Ce2Ir5B4 [Fmmm] was studied in r²SCAN, where its nearest neighbours (Ir–B) equals 2.13 Å and its nearest neighbours (Ce–B) equals 3.04 Å.
Within r²SCAN+rVV10, Rb2Sc2HfTe6 [C2/m] is found to have an energy of formation of -1.34 eV/atom.
Sr2PdAg2 [C2/m] was studied in r²SCAN, where its field gradient Vzz (Pd) equals 4.45 ×10²¹ V/m², its field gradient's asymmetry (Pd) equals 0.80, its quadrupole coupling size (Pd) equals 71.0 MHz and its highest NQR line (Pd) equals 19.4 MHz.
Within HSE06, Li4GeRuO6 [C2] is found to have a calculated band gap of 1.74 eV.